First-principles data

- Cs₃V₄F₁₂ (space group #160): r²SCAN+U splitting of the conduction edge between the spins 0.00 eV
- BiCrSe3 (space group Pnma): r²SCAN+rVV10 splitting of the conduction edge between the spins 0.27 eV
- K₂CrBr₄ (space group #123): r²SCAN+rVV10 splitting of the conduction edge between the spins 0.00 eV
- cadmium chromium selenide spinel: DFT-r2SCAN splitting of the conduction edge between the spins 0.09 eV
- Cs₄CaCr₃Cl₁₂ (space group #204): DFT-r2SCAN splitting of the conduction edge between the spins 1.85 eV